First-principles data

At the r²SCAN+rVV10+SOC level, C10H10F6ClN2P in #12 shows a mean atomic volume of 11.1 Å^3/atom.
At the r²SCAN level, K2ZrTiO6 in #8 (+1.6% uniaxial strain along [100]) shows a me* of 1.66 mₑ.
At the HSE level, PdPtAgZn in #139 shows a bulk modulus of 147 GPa.
At the MACE-MPA-0 (machine-learned potential) level, Y3ScO6 in #148 shows an elastic tensor component C44 of 63.72 GPa, a νH of 0.303, a longitudinal wave velocity of the polycrystalline aggregate of 6.933 km s⁻¹, a transverse wave speed cT in a polycrystalline solid of 3.684 km s⁻¹ and a Debye temperature from elastic constants of 502.6 K.
At the HSE level, Hf2Nb2CN in #156 (on the lattice of Ti2Nb2CN) shows a mean density of states in a window of roughly ±0.2 eV centred on EF of 0.381 states/eV per atom.
According to HSE06+BSE, La2ScAlO6 in I4/m (on the lattice of La2LuAlO6) has a reflectance (589 nm) of 13.02 % and a refractive index at a wavelength of 589 nm of 2.129.
According to PBEsol+SOC, RuPdCo in #156 has a mean density of states in a window of roughly ±0.2 eV centred on EF of 1.119 states/eV per atom, a maximum local spin moment of 1.921 μB and a largest orbital moment magnitude on any atom of 0.103 μB.
At the HSE level, Tl2Ag2SeS in #119 shows a computed band-gap energy of 1.09 eV.
According to TASK, Si2HCl5 in #14 has a computed minimum vertical band gap of 6.244 eV.
According to r²SCAN, Co5Cu4 in I4/mmm has a reflectance (589 nm) of 63.35 %, a refractive index at a wavelength of 589 nm of 2.217, a 589 nm extinction coefficient of 3.721, a refractive index at a wavelength of 193 nm of 1.471 and a 193 nm extinction coefficient of 1.773.
At the GGA-PBEsol level, Cu2CaGeSe4 in #121 shows a computed band-gap energy of 0.59 eV.
As measured, Mo2C (phase not stated) has a density of 9.18 g/cm³ (directly measured density). At the r²SCAN level, Mo2C in Pnma shows a theoretical density of 9.073 g/cc, an average nearest-neighbour interatomic distance of 2.112 angstrom, an a-axis lattice constant of 10.50 angstrom, a b lattice parameter of 3.047 angstrom, a lattice parameter c of 4.668 angstrom and an average nearest-neighbor distance at the 3-coordinate Mo site of 2.116 angstrom.